1. LaNiZn4 intermetallic in P-6m2: r2SCAN ρλ along the c-axis 10.76 10⁻¹⁶ Ω m²